We ran SevenNet-l3i5+D3(BJ) (machine-learned potential) on Ag2 Cd1 Se4 Si1 (I-42m, No. 121) (+0.5% [001] uniaxial strain) (remark: without LO-TO splitting) and found that its maximum zone-center phonon frequency (no LO-TO splitting) is 409 cm-1.

We ran r²SCAN on NaSnH (Ama2) (remark: without LO-TO splitting) and found that its maximum zone-center phonon frequency (no LO-TO splitting) is 1416 cm-1.

When Cu1 Mg1 Ni1 Zn1 (F-43m, No. 216) (at 5 GPa) is calculated with HSE (remark: without LO-TO splitting), the maximum zone-center phonon frequency (no LO-TO splitting) is 317 cm-1.

When Cu2 Pd1 (C2/m, No. 12) (at 8 GPa) is calculated with EAM (force field) (remark: without LO-TO splitting), the maximum zone-center phonon frequency (no LO-TO splitting) is 277 cm-1.

We ran PET-OMat-S (machine-learned potential) on Heusler Co2MnSb (Fm-3m, No. 225) (remark: without LO-TO splitting) and found that its maximum zone-center phonon frequency (no LO-TO splitting) is 225 cm-1.

We ran MACE-MPA-0 (machine-learned potential) on Ga1 Pd2 Sc1 (P63/mmc, No. 194) (remark: without LO-TO splitting) and found that its maximum zone-center phonon frequency (no LO-TO splitting) is 206 cm-1.

When Cd1 S1 Se4 Zn4 (R3m, No. 160) is calculated with PET-OMat-S (machine-learned potential) (remark: without LO-TO splitting), the maximum zone-center phonon frequency (no LO-TO splitting) is 299 cm-1.

We ran SevenNet-l3i5 (machine-learned potential) on K2 Pd1 S2 (Cmc21, No. 36) (remark: without LO-TO splitting) and found that its maximum zone-center phonon frequency (no LO-TO splitting) is 296 cm-1.

When Ge1 Pb4 Te5 (I4/mmm, No. 139) is calculated with MACE-MPA-0 (machine-learned potential) (remark: without LO-TO splitting), the maximum zone-center phonon frequency (no LO-TO splitting) is 143 cm-1.

When As2 Ca2 Sr1 (P-3m1, No. 164) (-2.4% equibiaxial strain in (0001)) is calculated with r²SCAN (remark: without LO-TO splitting), the maximum zone-center phonon frequency (no LO-TO splitting) is 233 cm-1.

We ran MACE-MPA-0 (machine-learned potential) on BaPdGe3 (I4mm) (at 1 GPa) (remark: without LO-TO splitting) and found that its maximum zone-center phonon frequency (no LO-TO splitting) is 188 cm-1.

When C1 Hf1 N5 Ti5 (P3m1, No. 156) is calculated with GGA-PBEsol (remark: without LO-TO splitting), the maximum zone-center phonon frequency (no LO-TO splitting) is 668 cm-1.